Relaxed structures from a DFT study of the gas-phase oxidative addition W(CO)5 + HBr → WHBr(CO)5

They can include metastable forms and fragments. Learned potentials proposed many of the starting structures.

A free molecule (1 Br, 5 C, 1 H, 5 O and 1 W atoms, singlet), relaxed in ωB97X-D3(BJ):
13
pbc="F F F"
W 0.025 -0.092 -0.069
Br -0.111 -1.691 -2.115
C -0.385 1.451 1.123
O -0.624 2.342 1.808
C -0.024 -1.838 1.086
O -0.042 -2.793 1.697
C 0.1 1.394 -1.545
O 0.161 2.177 -2.364
C -2.056 -0.335 -0.052
O -3.178 -0.501 -0.052
C 2.095 -0.138 -0.383
O 3.214 -0.18 -0.562
H 0.825 0.204 1.428

The reactants' complex (1 Br, 5 C, 1 H, 5 O and 1 W atoms, singlet), relaxed in ωB97X-D3(BJ):
13
pbc="F F F"
W -0.078 -0.034 -0.049
C -0.623 1.749 -0.925
O -0.914 2.728 -1.439
C -1.921 -0.827 -0.511
O -2.926 -1.284 -0.81
C 0.588 -0.68 -1.793
O 0.977 -1.056 -2.81
C 1.789 0.732 0.347
O 2.835 1.15 0.548
C 0.469 -1.821 0.818
O 0.783 -2.823 1.27
Br -1.061 0.835 2.329
H 0.082 1.329 3.026

The products' complex (1 Br, 5 C, 1 H, 5 O and 1 W atoms, singlet), relaxed in ωB97X-D3(BJ):
13
pbc="F F F"
W 0.228 -0.041 -0.021
C 0.507 1.737 -1.066
O 0.698 2.705 -1.628
C -1.773 -0.055 0.313
O -2.896 -0.088 0.518
C -0.459 -0.836 -1.912
O -0.797 -1.229 -2.916
C 0.025 1.124 1.581
O -0.106 1.819 2.491
C 0.34 -1.856 0.988
O 0.444 -2.838 1.549
Br 2.421 -0.825 -1.165
H 1.367 0.383 1.268
